Simulation summary

According to r2SCAN+rVV10, polar Pca2₁ HfO₂ with cation-site fractions of 3.12% Sr and 3.12% Mo (zero external stress, one special quasi-random Hf₃₀SrMoO₆₄ cell, domain-wall-free switching with interchange of the spacer and polar layers) (remark: not checked against measurements) has an energy of the reversed state relative to the start, with the dopants left in place of 1.5 meV per formula unit and a spontaneous polarization (half the charge switched along c) of 53.1 μC/cm². According to r2SCAN meta-GGA, polar orthorhombic (Pca21) ZrO₂ with Er on 6.25% of the cation sites and compensating vacancies on 1.56% of the O sites ((001) film, +2% biaxial strain, Zr₃₀Er₂O₆₃ SQS cell, homogeneous polarization switching via the tetragonal phase) (remark: not checked against measurements; the tetragonal structure is no minimum here, so the path may pass by others) has an energy of the reversed state relative to the start, with the dopants left in place of 10.8 meV per formula unit and a spontaneous polarization (half the charge switched along c) of 38.6 μC/cm². At the GGA-PBEsol level, polar Pca2₁ Hf₀.₅Zr₀.₅O₂ with cation-site fractions of 3.12% Ca and 6.25% Ta (zero external stress, one special quasi-random Zr₁₅Hf₁₄Ta₂CaO₆₄ cell, domain-wall-free switching with interchange of the spacer and polar layers) (remark: not checked against measurements) shows an energy of the reversed state relative to the start, with the dopants left in place of 0.5 meV per formula unit and a spontaneous polarization (half the charge switched along c) of 54.5 μC/cm². At the GGA-PBEsol level, polar orthorhombic (Pca21) Hf₀.₇₅Zr₀.₂₅O₂ with Ca on 3.12% of the cation sites and compensating vacancies on 1.56% of the O sites (zero external stress, one special quasi-random Hf₂₃Zr₈CaO₆₃ cell, domain-wall-free switching with interchange of the spacer and polar layers) (remark: not checked against measurements) shows an energy of the reversed state relative to the start, with the dopants left in place of 18.7 meV per formula unit and a spontaneous polarization (half the charge switched along c) of 50.0 μC/cm². At the DFT-LDA level, polar orthorhombic (Pca21) HfO2 with Gd on 12.5% of the cation sites and F on 6.25% of the anion sites (stress-free, one quasi-random Hf28Gd4O60F4 cell, uniform polarization reversal with the polar and spacer layers swapping roles) (remark: not checked against measurements) shows an energy of the reversed state relative to the start, with the dopants left in place of 74.6 meV per formula unit and a spontaneous polarization (half the charge switched along c) of 51.3 μC/cm². According to r2SCAN+rVV10, polar Pca2₁ ZrO₂ with cation-site fractions of 6.25% Sr and 12.5% Ta (zero external stress, one special quasi-random Zr₂₆Ta₄Sr₂O₆₄ cell, domain-wall-free switching with interchange of the spacer and polar layers) (remark: not checked against measurements) has an energy of the reversed state relative to the start, with the dopants left in place of 4.9 meV per formula unit and a spontaneous polarization (half the charge switched along c) of 49.1 μC/cm². According to GGA-PBEsol, polar Pca2₁ ZrO₂ with cation-site fractions of 6.25% Sr and 6.25% Mo (σ = 0, Zr₂₈Sr₂Mo₂O₆₄ SQS (one configuration), homogeneous P reversal through P4_2/nmc) (remark: not checked against measurements) has an energy of the reversed state relative to the start, with the dopants left in place of -11.1 meV per formula unit and a spontaneous polarization (half the charge switched along c) of 50.5 μC/cm².